the step in which adsorbed Ir(C2H5)F5 and adsorbed H react to give adsorbed IrF5 and adsorbed C2H6 on Ir(111) was studied in rev-vdW-DF2 (remark: the saddle is only one stage's, and another may be higher; DFT didn't follow the whole path; further bonds break past the saddle), where its Ir-C distance in the transition state (breaking bond) equals 3.07 Å, its C-H distance in the transition state (forming bond) equals 1.15 Å, its magnitude of the transition state's imaginary frequency (rigid slab) equals 118 cm-1, its net Bader charge on the adsorbate in the transition state equals -1.02 e and its zero-point correction to the forward barrier equals 0.05 eV.
dissociative electron capture by CH2=CF in the gas phase to give C2HF⁻ and atomic hydrogen (parent molecule: 1-fluorovinyl radical) was studied in PBE0-D3(BJ)//ωB97X-D3(BJ) (remark: not checked against measurements), where its thermochemical threshold energy at 0 K equals 2.50 eV.